| formula | system | functional | remark | core-level Mg 2p3/2 binding energy (from the vacuum level of the adsorbate-free surface, calibrated to one measured line) [eV] |
|---|---|---|---|---|
| clean MgO(100) surface | surface Mg atom (bonded to 5 O, and to N of the adsorbate; 0.2 Å above the adsorbate-free surface's top heavy atom; one of 3 alike) beside intact adsorbed Sn(NMe2)4, θ = 0.71 nm⁻² | r2SCAN ΔSCF on r2SCAN+rVV10 geometries | its lab check passed, but had no case like this; its calibration, in a metal, may not carry over | 53.50 |